LDA gives a (10-10)-oriented Al3 Co1 Ni2 surface (P-3m1) (d_slab = 3.5 Å) a work function of 4.31 eV.
PBE gives a (10-11)-oriented As3 Sn4 surface (R-3m) (d_slab = 10.7 Å) a work function of 4.38 eV.
PBEsol gives a (100)-oriented α-WP2 surface (d_slab = 14.8 Å) a work function of 4.66 eV.
PBEsol predicts that a (100) film of WMo (about 8 Å thick, with Nb for the outermost Mo) has a work function of 4.02 eV.
r²SCAN gives a (11-20)-oriented Bi1 Cu1 surface (P63/mmc) (d_slab = 11.1 Å) a work function of 4.32 eV.
LDA gives a sheet of FeNbSe4 (Cm) (2 layers) (remark: doubtful) a work function of 5.06 eV.
PBE predicts that a (10-10)-oriented Co2 Rh1 surface (P-3m1) (d_slab = 4.5 Å) has a work function of 4.72 eV.
PBEsol gives the (11-20) surface of PtSeTe (P3m1) (9.8 Å film) a work function of 5.02 eV.
revPBE gives the (010) surface of YCoC2 (Amm2) (6.8 Å film) a work function of 3.93 eV.
PBEsol gives a (110) thin film of In1 Te1 (thickness ~13 Å, Pb replacing the outermost In atoms) a work function of 4.05 eV.
r2SCAN+D3(BJ) gives a 2D sheet of Pd1 Se6 Ta2 (C2/m) (2-layer) a work function of 5.16 eV.
PBEsol predicts that a (100)-oriented Co1 Si1 W1 surface (Pnma) (d_slab = 9.0 Å) has a work function of 4.89 eV.
PBEsol gives a (001) thin film of B4 Co2 Mo1 (~12 Å thick) a work function of 5.14 eV.
When ZrC (Fm-3m) is measured, the work function is 3.8 eV. r²SCAN predicts that a (001)-oriented rock-salt ZrC surface (Fm-3m) (d_slab = 9.4 Å) has a work function of 3.96 eV.
AM05 predicts that a 2D sheet of Br4 Co1 Ni1 (C2/m) (1L) has a work function of 5.68 eV.
r2SCAN+D3(BJ) predicts that Si substituting for Ga (site 2 of 3) in a sheet of Ga1 Te1 (16.7% Si-doped) (remark: doubtful) has a work function of 3.28 eV.
optB86b-vdW gives a (110)-oriented Al3 Ta1 Ti2 surface (Pmmm) (d_slab = 9.2 Å) a work function of 4.59 eV.
In the lab, VO2 (P21/c) shows a work function of 4.81 eV. LDA predicts that a (100)-oriented rutile VO2 surface (d_slab = 6.8 Å) has a work function of 5.80 eV.
PBEsol predicts that the (100) surface of ScNbSi2 (Pmn21) (5.5 Å film) has a work function of 3.91 eV.
r2SCAN+rVV10 predicts that a (001)-oriented Co1 P1 W1 surface (Pnma) (d_slab = 10.1 Å) has a work function of 4.44 eV.
r²SCAN predicts that a (110)-oriented Hf1 W1 surface (Pm-3m) (d_slab = 7.0 Å) has a work function of 4.68 eV.
PBEsol predicts that a (110)-oriented Ba1 Fe2 S3 surface (Cmcm) (d_slab = 6.6 Å) (remark: doubtful) has a work function of 3.44 eV.
LDA predicts that a (010)-oriented V1 W1 surface (Cmmm) (d_slab = 4.4 Å) has a work function of 4.90 eV.
LDA predicts that a (110) thin film of Au1 Lu1 Sn1 (~7 Å thick) has a work function of 4.48 eV.
PBEsol predicts that the (10-10) surface of PdTe2 (P-3m1) (17.6 Å film) has a work function of 4.81 eV.
LDA predicts that a (010)-oriented Ni1 Ru1 Si2 surface (Pmn21) (d_slab = 10.9 Å) has a work function of 4.75 eV.
r2SCAN+rVV10 gives a (111)-oriented Al3 Ni1 surface (Pm-3m) (d_slab = 8.9 Å) a work function of 4.25 eV.
PBEsol gives a (11-20)-oriented In3 Ni1 Pd1 surface (P3m1) (d_slab = 8.9 Å) a work function of 4.45 eV.
r²SCAN gives a (10-10)-oriented Nb1 Re1 Si1 surface (P-62m) (d_slab = 11.9 Å) a work function of 4.53 eV.
As measured, Pt (fcc, Fm-3m) has a work function of 5.65 eV (298 K). PBE predicts that a (001)-oriented fcc Pt surface (d_slab = 17.6 Å) has a work function of 5.48 eV.
r²SCAN gives a (11-20)-oriented C1 N1 Ti2 surface (R-3m) (d_slab = 4.5 Å) a work function of 3.81 eV.
PBEsol gives a (010)-oriented Ge2 Ni1 Pd1 surface (Pmc21) (d_slab = 18.0 Å) a work function of 4.37 eV.